[r2SCAN+U] OsFe₂Mn₂F₁₅ in R-3c, rhombohedral: weak magnetisation μ0M = 0 mT